First-principles data

compound  space group  functional  ΔEf [eV atom⁻¹]
monoclinic S3SeSr4  C2/m  r²SCAN+rVV10  -2.46
tetragonal Cu2O5S2Sc2Sr3  I4/mmm  HSE06  -2.55